Calculated properties

PBEsol predicts that SiC: 4H-SiC with 3 N added and 1 C removed, structure a655fa has an E − E_initial of -1.18 eV.